r²SCAN+U gives ScWO5 (C2/c) a density ρ of 4.50 g/cm^3 and a ΔE vs. competing phases of 217 meV per atom. r2SCAN meta-GGA predicts that IrS2 (iridium(IV) sulfide) (P-1) has a density ρ of 7.44 g/cm^3 and a cohesive energy of the solid of 4.77 eV per atom. Experimentally, IrS2 (Pnma) has a cohesive energy of 4.77 eV per atom. Experimentally, IrS2 (orthorhombic, Pnma) has a density of 8.43 g/cm³. r2SCAN meta-GGA gives Sc3Co4Al (I4/mmm) a density ρ of 5.73 g/cm^3, a ΔE vs. competing phases of 30 meV per atom, a cohesive energy of the solid of 4.65 eV per atom and a D(EF) of 0.29 per eV per atom. r²SCAN+rVV10 gives ordered Ge0.75Si0.25 (P-4m2) a density ρ of 4.67 g/cm^3, a ΔE vs. competing phases of 8 meV per atom and a cohesive energy of the solid of 4.24 eV per atom. r²SCAN+D4 predicts that Li3Cu(C6H4O3N)4·4H2O (P1) has a density ρ of 1.75 g/cm^3 and a ΔE vs. competing phases of 277 meV per atom. r2SCAN meta-GGA predicts that Na2La2Mn2AlO10 (I4mm) has a density ρ of 5.45 g/cm^3, a ΔE vs. competing phases of 98 meV per atom, a cohesive energy of the solid of 5.46 eV per atom and a D(EF) of 0.38 per eV per atom. r²SCAN+rVV10 predicts that CsNd8Co8Si8 (Cmmm) has a density ρ of 5.49 g/cm^3, a ΔE vs. competing phases of 59 meV per atom and a D(EF) of 0.20 per eV per atom. r2SCAN meta-GGA predicts that K2LiTi4Si8O24 (P-1) has a density ρ of 3.13 g/cm^3, a ΔE vs. competing phases of 15 meV per atom and a cohesive energy of the solid of 6.26 eV per atom. r2SCAN meta-GGA gives TbIr3B2 (P6/mmm) a density ρ of 15.67 g/cm^3, a ΔE vs. competing phases of 8 meV per atom and a D(EF) of 0.28 per eV per atom. r²SCAN+rVV10 predicts that AgMgCdAlS4 (I-4) has a density ρ of 3.72 g/cm^3, a ΔE vs. competing phases of 20 meV per atom and a cohesive energy of the solid of 3.85 eV per atom. r²SCAN+rVV10 predicts that Ba5Bi2Te2 (Cmcm) has a density ρ of 5.90 g/cm^3, a ΔE vs. competing phases of 91 meV per atom and a cohesive energy of the solid of 3.90 eV per atom. r2SCAN meta-GGA gives FeCoP (Pnma) a density ρ of 7.50 g/cm^3, a ΔE vs. competing phases of -30 meV per atom, a cohesive energy of the solid of 4.69 eV per atom and a D(EF) of 0.25 per eV per atom. r²SCAN+rVV10 predicts that Ba2Zr6BCl17 (I4/m) has a density ρ of 3.70 g/cm^3, a ΔE vs. competing phases of -24 meV per atom and a cohesive energy of the solid of 4.97 eV per atom. r2SCAN meta-GGA predicts that Ni16Pt16Ge6Si24BAs (P1) has a density ρ of 9.90 g/cm^3, a ΔE vs. competing phases of 42 meV per atom and a D(EF) of 0.29 per eV per atom. r2SCAN meta-GGA gives Rb7AgCrMo7Sb8O48 (Cm) a density ρ of 4.80 g/cm^3, a ΔE vs. competing phases of 22 meV per atom and a cohesive energy of the solid of 4.74 eV per atom. r²SCAN+rVV10 predicts that Ti4C3Sb2 (P63/mmc) has a density ρ of 5.79 g/cm^3, a ΔE vs. competing phases of 1 meV per atom, a cohesive energy of the solid of 6.19 eV per atom and a D(EF) of 0.18 per eV per atom. r2SCAN meta-GGA predicts that TiW2N4 (Pnnm) has a density ρ of 10.61 g/cm^3, a ΔE vs. competing phases of -76 meV per atom, a cohesive energy of the solid of 6.71 eV per atom and a D(EF) of 0.06 per eV per atom. r²SCAN+rVV10 gives Cs2CuInBi2 (Ibam) a density ρ of 6.66 g/cm^3, a ΔE vs. competing phases of 140 meV per atom, a cohesive energy of the solid of 2.52 eV per atom and a D(EF) of 0.20 per eV per atom. r2SCAN meta-GGA gives Li2PdH2 (I4/mmm) a density ρ of 4.15 g/cm^3, a ΔE vs. competing phases of -26 meV per atom, a cohesive energy of the solid of 2.85 eV per atom and a D(EF) of 0.07 per eV per atom. r2SCAN meta-GGA gives Si15O8N14 (Cmc21) a density ρ of 2.77 g/cm^3, a ΔE vs. competing phases of 28 meV per atom and a cohesive energy of the solid of 6.13 eV per atom. r2SCAN meta-GGA gives Rb12Zn17GeS24 (C2) a density ρ of 3.78 g/cm^3, a ΔE vs. competing phases of 37 meV per atom and a cohesive energy of the solid of 3.12 eV per atom. r2SCAN meta-GGA gives Y3BiO3 (C2/m) a density ρ of 6.59 g/cm^3, a ΔE vs. competing phases of 36 meV per atom and a cohesive energy of the solid of 6.35 eV per atom. HSE06 hybrid DFT predicts that Sr8Zn15PdO24 (Pmm2) (spin polarisation off) has a density ρ of 6.04 g/cm^3. r2SCAN meta-GGA gives Cd2Hf5N4 (P63/mmc) a density ρ of 12.42 g/cm^3, a cohesive energy of the solid of 6.24 eV per atom and a D(EF) of 0.256 per eV per atom.